DFT results

Q: What does HSE06 give for monoclinic HfReSn2S8 (hafnium rhenium tin sulfide) (C2/m, no. 12)?
A: The ΔEf is -0.64 eV per atom.